Relaxed structures from a DFT study of these cases, among others:
- the reaction Ba(OCH3)* + F* + CH3OH(g) → Ba(OCH3)2* + HF(g) at a top Ba atom (originally bonded to 7 F) on BaF2(111)
- the reaction Ba(OCH3)2* → Ba vacancy + Ba(OCH3)2(g) at a top Ba atom (originally bonded to 7 F) on BaF2(111)
- the reaction Ba* + 2 F* → Ba vacancy + BaF2(g) at a top Ba atom (originally bonded to 7 F) on BaF2(111)
- the reaction Ba* + 2 F* + 2 CH3OH(g) → Ba vacancy + Ba(OCH3)2(g) + 2 HF(g) at a top Ba atom (originally bonded to 7 F) on BaF2(111)
- the etch reaction BaF2(s) + 2 CH3OH(g) → Ba(OCH3)2(g) + 2 HF(g) of bulk BaF2 (Fm-3m)
- the reaction Ba(OCH3)* + F* + Si(CH3)3(OCH3)(g) → Ba(OCH3)2* + SiF(CH3)3(g) at a top Ba atom (originally bonded to 7 F) on BaF2(111)
- the reaction Ba* + 2 F* + 2 Si(CH3)3(OCH3)(g) → Ba vacancy + Ba(OCH3)2(g) + 2 SiF(CH3)3(g) at a top Ba atom (originally bonded to 7 F) on BaF2(111)
- a top Ba atom (originally bonded to 7 F) carrying 1 OCH3 (the surface has 1 F fewer) on BaF2(111)

They can include metastable forms and reference structures, such as a clean host or a free molecule. Learned potentials proposed many of the starting structures, and made any amorphous part.

A slab (27 Ba, 2 C, 52 F, 6 H and 2 O atoms), relaxed in r2SCAN+rVV10 with the first 18 atoms held:
89
Lattice="13.0726 0 0 6.5363 11.3212 0 0 0 27.5" pbc="T T F"
F 0 -0.001 6
F 4.357 -0.001 6
F 8.715 -0.001 6
F 2.179 3.773 6
F 6.536 3.773 6.001
F 10.894 3.773 6.001
F 4.357 7.547 6.001
F 8.715 7.547 6.001
F 13.072 7.547 6
Ba 4.357 2.515 6.801
Ba 8.715 2.515 6.802
Ba 13.072 2.515 6.801
Ba 6.536 6.289 6.801
Ba 10.893 6.289 6.801
Ba 15.251 6.289 6.801
Ba 8.715 10.063 6.801
Ba 13.072 10.063 6.801
Ba 17.43 10.063 6.801
F 2.179 1.258 7.707
F 6.536 1.257 7.708
F 10.893 1.257 7.706
F 4.357 5.031 7.706
F 8.715 5.031 7.707
F 13.072 5.031 7.706
F 6.536 8.805 7.706
F 10.894 8.804 7.706
F 15.251 8.805 7.706
F 4.358 2.515 9.437
F 8.714 2.515 9.438
F 13.071 2.516 9.436
F 6.536 6.288 9.436
F 10.892 6.288 9.438
F 15.251 6.289 9.436
F 8.715 10.062 9.435
F 13.073 10.063 9.437
F 17.43 10.063 9.437
Ba 2.179 1.258 10.349
Ba 10.893 1.257 10.348
Ba 4.356 5.031 10.348
Ba 8.714 5.03 10.35
Ba 13.073 5.031 10.347
Ba 6.536 8.805 10.346
Ba 10.893 8.805 10.348
Ba 15.252 8.805 10.348
Ba 6.536 1.257 10.35
F 0 0 11.256
F 2.178 3.774 11.259
F 6.534 3.774 11.263
F 10.895 3.772 11.263
F 4.359 7.546 11.259
F 8.713 7.546 11.26
F 13.073 7.549 11.258
F 10.894 11.32 11.26
F 15.25 11.319 11.263
F 10.892 1.244 12.987
F 2.184 1.254 12.99
F 6.528 1.261 12.992
F 4.342 5.031 12.988
F 8.713 5.028 12.991
F 13.086 5.038 12.986
F 6.533 8.811 12.985
F 10.887 8.808 12.988
F 15.267 8.802 12.989
Ba 0.005 0.002 13.896
Ba 8.708 0 13.904
Ba 2.178 3.766 13.905
Ba 6.532 3.773 13.898
Ba 10.895 3.77 13.896
Ba 4.366 7.54 13.904
Ba 8.713 7.547 13.895
Ba 13.068 7.55 13.893
Ba 10.892 11.32 13.898
F 4.359 2.513 14.707
F 8.714 2.517 14.699
F 13.068 2.514 14.701
F 6.54 6.286 14.704
F 10.893 6.286 14.692
F 8.714 10.059 14.702
F 13.07 10.061 14.701
O 15.244 6.277 14.929
O 17.426 10.062 14.92
C 15.237 6.694 16.252
C 17.639 10.108 16.291
H 16.133 7.287 16.537
H 14.379 7.356 16.507
H 18.529 10.709 16.584
H 17.808 9.11 16.743
H 16.795 10.551 16.852
H 15.192 5.862 16.975

A slab (27 Ba, 2 C, 52 F, 6 H and 2 O atoms), relaxed in r2SCAN+rVV10 with the first 18 atoms held:
89
Lattice="13.0726 0 0 6.5363 11.3212 0 0 0 27.5" pbc="T T F"
F 0 -0.001 6
F 4.357 -0.001 6
F 8.715 -0.001 6
F 2.179 3.773 6
F 6.536 3.773 6.001
F 10.894 3.773 6.001
F 4.357 7.547 6.001
F 8.715 7.547 6.001
F 13.072 7.547 6
Ba 4.357 2.515 6.801
Ba 8.715 2.515 6.802
Ba 13.072 2.515 6.801
Ba 6.536 6.289 6.801
Ba 10.893 6.289 6.801
Ba 15.251 6.289 6.801
Ba 8.715 10.063 6.801
Ba 13.072 10.063 6.801
Ba 17.43 10.063 6.801
F 2.178 1.257 7.709
F 6.536 1.257 7.707
F 10.894 1.257 7.708
F 4.357 5.031 7.707
F 8.715 5.031 7.706
F 13.073 5.031 7.707
F 6.536 8.804 7.706
F 10.893 8.805 7.707
F 15.251 8.805 7.707
F 4.357 2.515 9.437
F 8.715 2.515 9.438
F 13.072 2.514 9.438
F 6.536 6.288 9.436
F 10.894 6.288 9.436
F 15.251 6.289 9.436
F 8.714 10.065 9.437
F 13.072 10.062 9.436
F 17.43 10.064 9.436
Ba 6.536 1.256 10.348
Ba 4.355 5.031 10.347
Ba 8.715 5.032 10.346
Ba 13.074 5.03 10.347
Ba 6.537 8.804 10.346
Ba 10.891 8.805 10.348
Ba 15.251 8.805 10.347
Ba 2.179 1.259 10.353
Ba 10.894 1.257 10.35
F 4.357 0 11.261
F 2.181 3.775 11.265
F 6.533 3.773 11.257
F 10.895 3.776 11.263
F 4.357 7.548 11.256
F 8.715 7.546 11.258
F 13.071 7.547 11.254
F 6.536 11.318 11.264
F 15.252 11.319 11.262
F 6.537 1.248 12.988
F 2.18 1.255 12.997
F 10.895 1.256 12.991
F 4.35 5.046 12.99
F 8.703 5.038 12.985
F 13.09 5.039 12.988
F 6.542 8.791 12.986
F 10.892 8.811 12.989
F 15.247 8.795 12.992
Ba 2.183 3.773 13.912
Ba 6.537 3.765 13.892
Ba 10.895 3.775 13.894
Ba 8.719 7.548 13.903
Ba 13.062 7.548 13.89
Ba 4.36 7.554 13.899
Ba 6.539 11.317 13.898
Ba 10.894 11.319 13.898
Ba 15.252 11.317 13.898
F 4.36 2.514 14.7
F 8.718 2.515 14.69
F 13.071 2.514 14.694
F 10.895 6.285 14.698
F 8.716 10.063 14.704
F 13.074 10.061 14.7
F 17.432 10.066 14.7
O 6.551 6.289 14.926
O 15.251 6.283 14.952
C 6.17 6.06 16.24
C 15.217 6.8 16.238
H 16.016 7.549 16.441
H 6.028 4.982 16.484
H 5.199 6.529 16.51
H 14.274 7.34 16.481
H 15.325 6.034 17.024
H 6.896 6.436 16.98

A slab (27 Ba, 2 C, 52 F, 6 H and 2 O atoms), relaxed in r2SCAN+rVV10 with the first 18 atoms held:
89
Lattice="13.0726 0 0 6.5363 11.3212 0 0 0 27.5" pbc="T T F"
F 0 -0.001 6
F 4.357 -0.001 6
F 8.715 -0.001 6
F 2.179 3.773 6
F 6.536 3.773 6.001
F 10.894 3.773 6.001
F 4.357 7.547 6.001
F 8.715 7.547 6.001
F 13.072 7.547 6
Ba 4.357 2.515 6.801
Ba 8.715 2.515 6.802
Ba 13.072 2.515 6.801
Ba 6.536 6.289 6.801
Ba 10.893 6.289 6.801
Ba 15.251 6.289 6.801
Ba 8.715 10.063 6.801
Ba 13.072 10.063 6.801
Ba 17.43 10.063 6.801
F 2.178 1.257 7.707
F 6.536 1.257 7.707
F 10.894 1.258 7.708
F 4.357 5.031 7.705
F 8.715 5.031 7.707
F 13.072 5.031 7.708
F 6.536 8.804 7.707
F 10.893 8.805 7.708
F 15.251 8.805 7.705
F 4.357 2.515 9.436
F 8.716 2.515 9.438
F 13.072 2.515 9.439
F 6.537 6.289 9.436
F 10.894 6.288 9.437
F 15.25 6.288 9.436
F 8.714 10.063 9.437
F 13.071 10.063 9.436
F 17.43 10.064 9.436
Ba 2.179 1.257 10.348
Ba 6.536 1.256 10.347
Ba 10.894 1.258 10.35
Ba 4.357 5.032 10.345
Ba 8.715 5.033 10.349
Ba 13.073 5.032 10.35
Ba 6.537 8.804 10.348
Ba 15.25 8.805 10.344
Ba 10.891 8.804 10.352
F 4.358 -0.001 11.26
F 2.181 3.773 11.259
F 6.534 3.773 11.257
F 10.894 3.777 11.266
F 8.714 7.546 11.264
F 13.07 7.547 11.259
F 17.428 7.548 11.253
F 6.536 11.318 11.262
F 15.253 11.319 11.26
F 2.182 1.251 12.989
F 6.538 1.25 12.987
F 10.896 1.26 12.99
F 4.356 5.046 12.987
F 8.7 5.041 12.989
F 13.086 5.039 12.994
F 6.543 8.791 12.99
F 10.891 8.809 12.994
F 15.245 8.794 12.983
Ba 2.188 3.768 13.897
Ba 6.538 3.767 13.893
Ba 10.897 3.778 13.898
Ba 8.716 7.548 13.912
Ba 13.069 7.555 13.898
Ba 17.428 7.559 13.898
Ba 6.54 11.32 13.896
Ba 10.895 11.32 13.898
Ba 15.253 11.32 13.895
F 4.363 2.513 14.698
F 8.719 2.515 14.691
F 13.074 2.516 14.692
F 10.896 6.288 14.7
F 8.716 10.066 14.706
F 13.076 10.066 14.702
F 17.432 10.071 14.696
O 6.539 6.289 14.945
O 15.264 6.293 14.934
C 6.084 6.049 16.232
C 14.878 6.064 16.246
H 5.914 4.971 16.454
H 14.756 4.986 16.495
H 5.103 6.526 16.457
H 13.897 6.518 16.509
H 6.771 6.408 17.016
H 15.592 6.457 16.99

A slab (27 Ba, 2 C, 52 F, 6 H and 2 O atoms), relaxed in r2SCAN+rVV10 with the first 18 atoms held:
89
Lattice="13.0726 0 0 6.5363 11.3212 0 0 0 27.5" pbc="T T F"
F 0 -0.001 6
F 4.357 -0.001 6
F 8.715 -0.001 6
F 2.179 3.773 6
F 6.536 3.773 6.001
F 10.894 3.773 6.001
F 4.357 7.547 6.001
F 8.715 7.547 6.001
F 13.072 7.547 6
Ba 4.357 2.515 6.801
Ba 8.715 2.515 6.802
Ba 13.072 2.515 6.801
Ba 6.536 6.289 6.801
Ba 10.893 6.289 6.801
Ba 15.251 6.289 6.801
Ba 8.715 10.063 6.801
Ba 13.072 10.063 6.801
Ba 17.43 10.063 6.801
F 2.178 1.257 7.707
F 6.536 1.257 7.707
F 10.894 1.258 7.708
F 4.357 5.031 7.705
F 8.715 5.031 7.708
F 13.072 5.031 7.707
F 6.535 8.804 7.707
F 10.893 8.805 7.706
F 15.251 8.805 7.707
F 4.357 2.515 9.436
F 8.715 2.515 9.439
F 13.072 2.515 9.438
F 6.537 6.288 9.437
F 10.893 6.288 9.437
F 15.25 6.289 9.437
F 8.714 10.063 9.437
F 13.073 10.063 9.437
F 17.43 10.064 9.437
Ba 2.178 1.257 10.348
Ba 6.536 1.256 10.348
Ba 4.357 5.033 10.345
Ba 8.715 5.031 10.35
Ba 13.072 5.031 10.349
Ba 6.535 8.804 10.349
Ba 10.893 8.805 10.347
Ba 15.252 8.803 10.349
Ba 10.893 1.258 10.351
F 4.357 0.001 11.259
F 2.181 3.774 11.259
F 6.534 3.773 11.258
F 10.894 3.775 11.265
F 4.358 7.546 11.261
F 8.715 7.547 11.258
F 13.071 7.547 11.258
F 6.535 11.318 11.262
F 15.252 11.318 11.262
F 2.178 1.251 12.988
F 6.536 1.251 12.989
F 10.893 1.258 12.993
F 4.358 5.049 12.983
F 8.705 5.037 12.994
F 13.081 5.037 12.992
F 6.54 8.791 12.991
F 10.893 8.813 12.987
F 15.247 8.792 12.99
Ba 4.357 -0.001 13.897
Ba 2.182 3.769 13.894
Ba 6.531 3.767 13.893
Ba 10.893 3.776 13.9
Ba 8.72 7.553 13.899
Ba 13.067 7.553 13.897
Ba 17.431 7.552 13.912
Ba 6.536 11.318 13.896
Ba 15.251 11.318 13.897
F 4.357 2.514 14.695
F 8.713 2.514 14.694
F 13.072 2.515 14.693
F 10.895 6.288 14.703
F 8.714 10.066 14.703
F 13.072 10.066 14.702
F 17.43 10.069 14.704
O 6.532 6.291 14.934
O 15.257 6.29 14.927
C 6.905 6.068 16.251
C 14.906 6.079 16.252
H 6.995 4.99 16.513
H 14.773 5.005 16.513
H 7.898 6.497 16.513
H 13.941 6.553 16.539
H 6.199 6.491 16.986
H 15.648 6.466 16.971

A molecule (1 Ba, 2 C, 6 H and 2 O atoms), relaxed in r2SCAN+rVV10:
11
pbc="F F F"
Ba -1.101 -0.977 1.136
O 0.679 -1.952 0.14
C 1.817 -2.314 -0.568
H 2.426 -3.051 -0.019
H 2.47 -1.453 -0.777
H 1.571 -2.769 -1.54
O -1.519 1.204 0.719
C -1.573 2.531 0.317
H -0.786 3.14 0.79
H -2.536 3.001 0.575
H -1.447 2.641 -0.772
